## LaScTaNbO8 (C2)
PBE+rVV10L results
remark: doubtful: it includes the strain energy of another functional's geometry
E_f: -3.17 eV/atom